| Compound | System | Functional | Remark | Result |
|---|---|---|---|---|
| OH-bearing amorphous InGaZnO$_{4}$ in reconstructed form, with HCl added at 1.7 per nm² | recoil ejection of GaCl from the surface, surface-normal impulse toward the vacuum on all of GaCl, linked to the slab by 3 Ga–O bonds, its Ga located 1.71 Å below the uppermost atom, 1.16 nm² cell at 0 K | r2SCAN molecular dynamics | not checked against measurements; may be off, as the trajectory didn't conserve energy well; a learned potential made the glass; the threshold for a recoil of one of its atoms alone could be quite different | threshold recoil energy (at which the Ga leaves as GaCl(OH)2) 8.81 eV |
| rearranged form of fluorinated monoclinic HfO2(-111), with F, then modified (O replaced by 2 F: 4.6 per nm²) | recoil ejection of HfF4 from the surface, HfF$_{4}$ with its shared ligands kicked outward normal to the surface, its Hf bonded to 2 surface F atoms and its F atoms making 2 bonds to surface Hf, Hf 1.26 Å under the uppermost atom, 1.31 nm², 0 K | r2SCAN molecular dynamics | not checked against measurements; may be off, as the trajectory didn't conserve energy well; the threshold for a recoil of one of its atoms alone could be quite different | threshold recoil energy 4.23 eV; ratio of the threshold recoil energy to the frozen-atom removal energy 0.72 |
| initially bare Al(111), then modified (added Br: 7.3 per nm²) | recoil ejection of AlBr2 from the surface, kick along the outward normal to the group AlBr2 as a whole, which has 2 Al-Br bonds to the surface and whose Al lies 1.27 Å below the highest atom, 0.83 nm² cell at 0 K | r2SCAN molecular dynamics | this method missed its lab check on differences between elements' cohesive energies; the threshold for a recoil of one of its atoms alone could be quite different | threshold recoil energy (at which the Al leaves as AlBr3) 3.35 eV |
| hydroxylated anatase TiO2(001), with 4.7 terminal OH per nm² | recoil ejection of OH from the surface, T = 0 K, supercell area 1.28 nm², outward normal recoil of the whole OH species, with its O atom 0.75 Å deeper than the topmost atom and 1 O–Ti bond to the surface | r2SCAN molecular dynamics | not checked against measurements; the threshold for a recoil of one of its atoms alone could be quite different | threshold recoil energy 5.60 eV; ratio of the threshold recoil energy to the frozen-atom removal energy 1.08 |